Computed values

crystal	symmetry	method	result
ZrTi3B2S2	P3m1, no. 156	r2SCAN	density 4.717 g/cm³; mean distance to the nearest neighbour 2.341 Å; lattice constant a 3.349 Å; lattice constant c 11.62 Å; mean distance from the B site to its 6 nearest neighbours 2.288 Å
ZrScPd4Zn6	I4mm, no. 107	r2SCAN	density 8.522 g/cm³; mean distance to the nearest neighbour 2.688 Å; lattice constant a 4.600 Å; lattice constant c 17.57 Å; mean distance from Sc to its 14 nearest neighbours 2.987 Å; mean distance from Zr to its 14 nearest neighbours 2.988 Å